We ran r2SCAN+rVV10 on Be on the B site (BeB) in hexagonal boron nitride and found that its nearest-neighbour distance dNN of Be (neighbour: N), charge 0 is 1.52 Å and its distance of the Be atom from the lattice site, charge 0 is 0.03 Å. We ran hybrid DFT (HSE06) on Be on the Al site (BeAl) in Al₇GaN₈ in #8 (atomically ordered alloy, substitution at the 4b Wyckoff site, 4 neighbouring N atoms, average site–N distance 1.89 Å) and found that its nearest-neighbour distance dNN of Be (neighbour: N), charge 0 is 1.70 Å, its distance of the Be atom from the lattice site, charge 0 is 0.42 Å, its nearest-neighbour distance dNN of Be (neighbour: N), charge -1 is 1.81 Å and its distance of the Be atom from the lattice site, charge -1 is 0.02 Å. We ran hybrid DFT (HSE06) on Be on the Al site (BeAl) in Al₇N₈Sc in #8 (ordered alloy, Wyckoff position 2a, coordinated by 4 N at an average distance of 1.91 Å) and found that its nearest-neighbour distance dNN of Be (neighbour: N), charge +1 is 1.76 Å, its distance of the Be atom from the lattice site, charge +1 is 0.35 Å, its nearest-neighbour distance dNN of Be (neighbour: N), charge 0 is 1.69 Å, its distance of the Be atom from the lattice site, charge 0 is 0.58 Å, its nearest-neighbour distance dNN of Be (neighbour: N), charge -1 is 1.79 Å and its distance of the Be atom from the lattice site, charge -1 is 0.03 Å. We ran hybrid DFT (HSE06) on Be on Si's site in beta-Si3N4 in P63/m and found that its nearest-neighbour distance dNN of Be (neighbour: N), charge 0 is 1.70 Å, its distance of the Be atom from the lattice site, charge 0 is 0.05 Å, its nearest-neighbour distance dNN of Be (neighbour: N), charge -1 is 1.71 Å and its distance of the Be atom from the lattice site, charge -1 is 0.09 Å. When Be on the Al site (BeAl) in aluminum nitride is calculated with DFT (r2SCAN), the nearest-neighbour distance dNN of Be (neighbour: N), charge 0 is 1.71 Å and the distance of the Be atom from the lattice site, charge 0 is 0.39 Å.